Calculated properties

| Compound | Space group | System | Theory | Remark | Result |
|---|---|---|---|---|---|
| 4H-SiC | P63mc | C on Si's site next to interstitial H, on the hexagonal site of Si, net spin 0 μB at charge +1 and 1 μB at charge 0, in a metastable form at charge +1 | DD-r2SCAN | - | (+1/0) thermodynamic transition level above the valence band edge 1.50 eV; (+1/0) thermodynamic transition level below the conduction band edge 2.01 eV |
| substitutional Ag on the S site in freestanding 2H-MoS2 monolayer | - | - | rev-vdW-DF2 | such values missed their lab check | (+1/0) thermodynamic transition level above the valence band edge 0.63 eV; (+1/0) thermodynamic transition level below the conduction band edge 1.10 eV; ε(+1/0) − E_vac -5.53 eV; (0/-1) thermodynamic transition level above the valence band edge 1.61 eV; (0/-1) thermodynamic transition level below the conduction band edge 0.12 eV; ε(0/-1) − E_vac -4.55 eV |
| Ti on W's site in free-standing monolayer 2H-WSe2 | - | - | HSE06 hybrid DFT | such values missed their lab check | (-1/-2) thermodynamic transition level above the valence band edge 1.63 eV; (-1/-2) thermodynamic transition level below the conduction band edge 0.44 eV; ε(-1/-2) − E_vac -3.84 eV |
| ferroelectric orthorhombic HfO2 | - | Ca dopant on a Hf site | r2SCAN with HSE06 band edges + a polaron self-interaction correction | a charge may not be stable; the host's gap may be too narrow; the carriers probably lie mostly on the host's atoms | (-1/-2) thermodynamic transition level above the valence band edge 1.10 eV; (-1/-2) thermodynamic transition level below the conduction band edge 4.98 eV |
| α-quartz SiO2 | P3221 | Cu on Si's site | HSE06 hybrid DFT | less sure for a partly filled d or f shell; the carriers may be the host's own; a charge may not be stable; the host's gap may be too narrow; this method missed its lab check | (+1/0) thermodynamic transition level above the valence band edge 0.65 eV; (+1/0) thermodynamic transition level below the conduction band edge 7.17 eV |
| alpha-Si3N4 | - | Al interstitial defect | HSE06 hybrid DFT | a lower state may be missing; a charge may not be stable; the host's gap may be too narrow; this method missed its lab check | (-2/-3) thermodynamic transition level above the valence band edge 4.86 eV; (-2/-3) thermodynamic transition level below the conduction band edge 1.28 eV |
| tungstenite (WS2) | No. 194 | Fe dopant on a W site | HSE06 hybrid DFT | less sure for a partly filled d or f shell; this method missed its lab check | (0/-1) thermodynamic transition level above the valence band edge 0.48 eV; (0/-1) thermodynamic transition level below the conduction band edge 1.11 eV; (-1/-2) thermodynamic transition level above the valence band edge 1.13 eV; (-1/-2) thermodynamic transition level below the conduction band edge 0.46 eV |
| diamond-cubic Ge | No. 227 | Cu substitutional, total spin moment of 1 μB in the -2 charge state and 0 μB in the -3 charge state | HSE06 hybrid DFT | - | (-2/-3) thermodynamic transition level above the valence band edge 0.60 eV; (-2/-3) thermodynamic transition level below the conduction band edge 0.19 eV |